Computed values

## ZrO₂, tetragonal, S.G. P42/nmc, -2% biaxial strain relative to the polar phase's (101) plane, lowest-energy orientation for this phase
r2SCAN+rVV10 results
Bader charge of Zr (average): 2.69 e
Bader charge of O (average): -1.35 e